Relaxed structures from a DFT study of the gas-phase ligand exchange WBr5 + GeH4 → WHBr4 + GeH3Br

They can include metastable forms and fragments. Learned potentials proposed many of the starting structures.

The products' complex (5 Br, 1 Ge, 4 H and 1 W atoms, doublet), relaxed in ωB97X-D3(BJ):
11
pbc="F F F"
W 0.834 1.34 0.524
Br -0.191 0.078 -1.736
Br 2.632 -0.301 0.497
Br 1.413 2.841 -1.268
Br -1.452 1.97 1.079
Br 1.692 2.385 2.487
Ge -1.128 -1.807 -0.724
H -1.746 -2.586 -1.886
H 0.04 -2.535 -0.067
H 0.072 -0.119 0.84
H -2.165 -1.267 0.255
